Computed values

formula & symmetry & system & functional & remark & result \\
\hline
BeZn3S4 & P-43m & neutral S vacancy, 32-atom cell & PBEsol+D3 & - & theoretical widest band gap in the vicinity of the Fermi level 2.658 eV; theoretical energy gap between occupied and unoccupied states 2.658 eV \\
Cd4ZnS4Te & Imm2 & - & PET-OMat-S (machine-learned potential) & - & ΔHf -0.6 eV per atom \\
HfNb2Ge & - & (001) film, about 8 Å thick (on the ordered crystal's own axes), with Ta for the outermost Nb & vdW-DF-C09 & - & DOS near EF (about ±0.2 eV) 0.892 states/eV per atom \\
Co6GaAl5 & Cmmm & - & MACE-MPA-0 (machine-learned potential) & - & ΔHf -0.6 eV per atom \\
ordered Sn0.3125Ge0.125Si0.5625 & P1 & neutral Si antisite on the Ge site (next to 1 Ge, 1 Si and 2 Sn), 32-atom supercell, elemental reference states & GGA-PBEsol & - & E_f 0.0 eV \\
GdCu2O4 & I4_1/a & neutral Gd vacancy, simulation box of 28 atoms & HISS & - & cell spin magnetic moment 22 μB; highest spin magnetic moment among all atomic sites 6.951 μB \\
BaAu2ZnIn & I-4m2 & (100) surface, 4.5 Å film & vdW-DF3-opt2 & - & work function Φ 3.4 eV \\
(110) Sc3CoIn2 surface & P4/mmm & 6.7 Å slab & MACE-MPA-0 (machine-learned potential) & - & specific surface energy 1.1 J/m2 \\
CaPdNi3B & P6/mmm & C replacing B, 1/6 substitution & PET-OMat-S (machine-learned potential) & - & substitution energy E_sub 0.9 eV \\
CoAgCu2 & R3m & - & EAM (force field) & without LO-TO splitting & highest Γ-point phonon frequency 260 cm⁻¹ \\
(11-20) La2CoCuO6 surface & R-3 & 10.9 Å slab & r²SCAN & doubtful & EA 5.3 eV \\
(11-20) SrCa2N2 surface & P-3m1 & 9.8 Å slab & PET-OMat-S (machine-learned potential) & - & specific surface energy 0.9 J/m2 \\
Au2Ag3 & - & (0001)-oriented film, ~12 Å slab cut parallel to {111} of the cubic parent structure, with Li occupying the outermost Ag sites & HSE & doubtful & work function Φ 3.7 eV \\
(100) PtNi6Zn2 surface & C2/m & 3.8 Å slab & HISS & - & theoretical VBM–CBM gap 0.0 eV \\
ordered Mg0.4Zn0.6Te & I-4m2 & neutral Zn antisite on the Mg site, 30-atom supercell, elemental reference states & r²SCAN & - & E_f 1.0 eV \\
wolframite-type indium orthovanadate & - & Be replacing In, 1/4 substitution & PBEsol+U+SOC & - & theoretical widest band gap in the vicinity of the Fermi level 2.081 eV; theoretical energy gap between occupied and unoccupied states 0.107 eV \\